Computed values

* Nb diffusion within the Σ5 symmetric tilt grain boundary with (310) boundary plane and [001] tilt axis in fcc Rh: PBEsol (remark: the same calculation in r2SCAN missed its lab check) segregation energy from the energetically most favorable site in bulk rhodium (negative if exothermic) -0.22 eV